First-principles data

* Si: the Si(001) surface with 3 O added, structure 111b45: PBEsol energy from the start -1.02 eV